DFT results

At the RPBE//r²SCAN+rVV10 level, the etch step (*Si)3Si• + CH2F2(g) → (*Si)3SiF + CH2F(g) (the dangling bond taking F from CH2F2) on Si(111), with one H on each top Si atom (1.15 nm² cell) (remark: not checked against measurements) shows an E_ads = E(surface + reactant) − E(surface) − E(reactant) of 0.09 eV, an overall reaction energy (isolated reactants to isolated products) of -0.49 eV, a reaction energy from separated reactants to adsorbed products of -0.41 eV and an energy required to desorb the volatile reaction product of -0.08 eV.